When the (011) surface of Sn15GeH64 [P1] is calculated with r²SCAN+rVV10, the γ<sub>surf</sub> is 0.09 J m⁻².
We ran DFT-r2SCAN on the GdNi<sub>2</sub>Al<sub>3</sub>(11-20) surface [P6/mmm] and found that its γ<sub>surf</sub> is 1.71 J m⁻².
We ran vdW-DF-cx on the (0001) surface of Ta2CTe2 [P-3m1] and found that its γ<sub>surf</sub> is 0.23 J m⁻².
We ran DFT-r2SCAN on the (101) surface of Ho2Al3 [Fdd2] and found that its γ<sub>surf</sub> is 1.38 J m⁻².
We ran DFT-r2SCAN on the Nb<sub>5</sub>SiB<sub>2</sub> T2 phase(211) surface and found that its γ<sub>surf</sub> is 2.90 J m⁻².
When the Gd<sub>2</sub>Hg(103) surface [I4/mmm] is calculated with DFT-r2SCAN, the γ<sub>surf</sub> is 0.93 J m⁻².
We ran r²SCAN+rVV10 on the CuHg<sub>8</sub>Cd<sub>3</sub>Te<sub>12</sub>(10-1) surface [P1] and found that its γ<sub>surf</sub> is 0.39 J m⁻².
We ran DFT-r2SCAN on the CaLaIr<sub>4</sub>Ga<sub>4</sub>(001) surface [P4/mmm] and found that its γ<sub>surf</sub> is 0.97 J m⁻².
We ran DFT-r2SCAN on the ZnGa<sub>2</sub>GeN<sub>4</sub>(110) surface [Pmn2<sub>1</sub>] and found that its γ<sub>surf</sub> is 1.68 J m⁻².
When the MoMn<sub>3</sub>B<sub>4</sub>(011) surface [Pm] is calculated with DFT-r2SCAN, the γ<sub>surf</sub> is 2.85 J m⁻².
We ran r²SCAN+rVV10 on the (10-11) surface of Rb3As [P63/mmc] and found that its γ<sub>surf</sub> is 0.27 J m⁻².
When the AlC<sub>4</sub>N<sub>2</sub>H<sub>4</sub>Br<sub>3</sub>(112) surface [C2/c] is calculated with r²SCAN+D4, the γ<sub>surf</sub> is 0.19 J m⁻².
We ran DFT-r2SCAN on the Ni<sub>13</sub>Ga<sub>9</sub>(11-2) surface [C2/m] (NSP calculation) and found that its γ<sub>surf</sub> is 1.94 J m⁻².
We ran DFT-r2SCAN on the Ti<sub>2</sub>Ga<sub>5</sub>(001) surface [P4/mbm] and found that its γ<sub>surf</sub> is 1.49 J m⁻².
We ran DFT-r2SCAN on the ordered MgTe<sub>0.25</sub>Se<sub>0.5</sub>S<sub>0.25</sub>(010) surface [Pmn2<sub>1</sub>] and found that its γ<sub>surf</sub> is 0.46 J m⁻².
When the (210) surface of B2 PdBe [Pm-3m] is calculated with DFT-r2SCAN, the γ<sub>surf</sub> is 1.91 J m⁻².
When the Nb<sub>3</sub>MoO<sub>8</sub>(40-1) surface [Cm] is calculated with r²SCAN+U+rVV10 (remark: may be polar), the γ<sub>surf</sub> is 1.05 J m⁻².
We ran r²SCAN+rVV10 on the (10-14) surface of NaHoTe2 [R-3m] and found that its γ<sub>surf</sub> is 0.46 J m⁻².
When the (112) surface of Mo8ClF47 [I4mm] is calculated with r²SCAN+rVV10, the γ<sub>surf</sub> is 0.03 J m⁻².
We ran DFT-r2SCAN on the FeNi<sub>4</sub>Pt<sub>4</sub>(211) surface [I4/mmm] and found that its γ<sub>surf</sub> is 2.21 J m⁻².
When the ThFe<sub>2</sub>Al(001) surface [Pmma] is calculated with DFT-r2SCAN, the γ<sub>surf</sub> is 1.06 J m⁻².
We ran DFT-r2SCAN on the Ba<sub>2</sub>GaGeP(100) surface [P2<sub>1</sub>/m] and found that its γ<sub>surf</sub> is 0.31 J m⁻².
We ran DFT-r2SCAN on the GdMoO<sub>5</sub>(100) surface [P2<sub>1</sub>/c] and found that its γ<sub>surf</sub> is 0.52 J m⁻².
We ran r²SCAN+rVV10 on the inverse spinel Zn<sub>2</sub>SnO<sub>4</sub>(001) surface [P4<sub>1</sub>22] and found that its γ<sub>surf</sub> is 1.43 J m⁻².